First-principles data

At the HISS level, AlGa3BP5 (R3m) shows a theoretical minimum direct band gap of 1.979 eV. According to HSE, wurtzite AlAs has a theoretical minimum direct band gap of 2.547 eV. Measurements on AlAs (zincblende, F-43m) find a smallest direct gap of 3.1 eV (low temperature). At the B1WC level, Ga3AlP3Sb (Amm2) shows a theoretical minimum direct band gap of 1.262 eV. At the HSE level, Cu2SnTe3 (Imm2) (+2% biaxial strain in the (010) plane) (remark: doubtful) shows a theoretical minimum direct band gap of 0.258 eV. According to AK13, TaN (I41md) (+0.8% biaxial strain in the (001) plane) has a theoretical minimum direct band gap of 1.052 eV. At the TASK level, Au2SbAsS4 (P1) shows a theoretical minimum direct band gap of 2.314 eV. According to OFR2, Sn2Ti3HfC6 (P3m1) has a theoretical minimum direct band gap of 1.158 eV. At the LC-ωPBE+SOC level, PbSnTl2S3 (Cm) (remark: doubtful: it relaxed to a cell whose proportions differ from the given one's by over 8%) shows a theoretical minimum direct band gap of 5.219 eV.